Computed values

## LiAg2Ga3O6 (C2/m)
r2SCAN meta-GGA results
remark: doubtful: the cell and its end members may not have kept one structure
alloy formation enthalpy from the R-3m parent compounds AgGaO2 and LiGaO2: 86.14 meV/atom